YNi4CuSi3 (Cmcm, #63) by r²SCAN → density 6.40 g/cm³, cohesive energy 5.13 eV/atom, states at Fermi level 0.55 per eV per atom
Cs2Ta3O5Cl7 (Amm2, #38), nonmagnetic calculation by rev-vdW-DF2 → density 4.69 g/cm³
CsH2PO4 (P21) by r²SCAN+rVV10 → density 3.39 g/cm³, energy above competing phases -15 meV/atom, cohesive energy 4.55 eV/atom; vs measured: CsH2PO4 (P21/m): density = 3.304 g/cm³ (298 K)
Li2ZrN2 (P-3m1, #164) by r²SCAN+rVV10 → density 4.40 g/cm³, energy above competing phases -116 meV/atom, cohesive energy 5.12 eV/atom
LaPtAs (P63/mmc, #194) by r²SCAN+rVV10 → density 10.18 g/cm³, energy above competing phases -64 meV/atom, cohesive energy 5.94 eV/atom, states at Fermi level 0.21 per eV per atom
ErPt2Au (P4/mmm) by r²SCAN → density 17.97 g/cm³, energy above competing phases 9 meV/atom, states at Fermi level 0.19 per eV per atom
BaTiSe2S (Cmc21, #36) by r²SCAN+rVV10 → density 5.01 g/cm³, energy above competing phases 5 meV/atom, cohesive energy 4.97 eV/atom
CaPt2B2 (Fddd) by PBE → density 9.57 g/cm³, energy above competing phases 135 meV/atom, cohesive energy 5.63 eV/atom, states at Fermi level 0.42 per eV per atom